With PBEsol, we obtain for a gadolinium substitutional on indium (Gd_In) in bixbyite In2O3 [Ia-3] (neutral defect on the C2 indium site) a radial distance R of the 2 nearest O atoms from Gd of 2.22 Å, a Gd–O bond-stretching stiffness for each of the 2 O atoms closest to Gd of 6.1 eV/Å², a distance from Gd to each of its 3rd to 4th closest O neighbors of 2.26 Å, a Gd–O stretching force constant for the 3rd to 4th nearest O atoms of 5.4 eV/Å², a d(Gd–O) for the 5th–6th nearest O atoms of 2.32 Å and a radial spring constant between gadolinium and the 5th to 6th closest oxygen atoms of 3.6 eV/Å².